First-principles data

Bi<sub>2</sub>MgO<sub>6</sub> (magnesium bismuthate) in Pnma by DFT (r2SCAN) => formation energy -1.31 eV per atom
AgPd<sub>7</sub>O<sub>12</sub> in P2/m by DFT (r2SCAN) => formation energy -0.50 eV per atom
NaSrTeF in P4/nmm by r²SCAN+rVV10 => formation energy -2.48 eV per atom
Mg<sub>2</sub>CdTeSe<sub>2</sub> in Pmn2<sub>1</sub> by r²SCAN+rVV10 => formation energy -1.10 eV per atom
Sr<sub>5</sub>NiPd<sub>3</sub>Zn in Cmc2<sub>1</sub> by DFT (r2SCAN) => formation energy -0.41 eV per atom
Ca3YO4 in Pm-3m by DFT (r2SCAN) => formation energy -3.15 eV per atom
Sr2CoTaO6 in Cm by DFT (r2SCAN) => formation energy -2.80 eV per atom
Pd2S3 in Pmmn by vdW-DF3-opt2 => formation energy -0.29 eV per atom
Cs<sub>2</sub>C<sub>14</sub>Te<sub>3</sub> in P-1 by r²SCAN+rVV10 => formation energy -0.20 eV per atom
GdO (gadolinium monoxide) in P-3m1 by r²SCAN+rVV10 => formation energy -3.10 eV per atom
HgWO<sub>4</sub> (mercury tungstate) in Pbcn by r²SCAN+rVV10 => formation energy -1.74 eV per atom; vs expt.: HgWO4 (C2/c): formation enthalpy = -937 kJ/mol (298 K)
Sc<sub>7</sub>Hg<sub>4</sub>B<sub>12</sub> in R-3m by DFT (r2SCAN) => formation energy -0.73 eV per atom
LiMg<sub>2</sub>AlTe<sub>4</sub> in Pmn2<sub>1</sub>, no spin by r²SCAN+rVV10 => formation energy -0.92 eV per atom
TiGe2O6 in C2/c by DFT (r2SCAN) => formation energy -2.27 eV per atom
Ni<sub>8</sub>CrGe<sub>8</sub>Te<sub>7</sub>O<sub>48</sub> in P312 by r²SCAN+U => formation energy -1.43 eV per atom
BaC6 in P63/mmc by r²SCAN+rVV10 => formation energy -0.16 eV per atom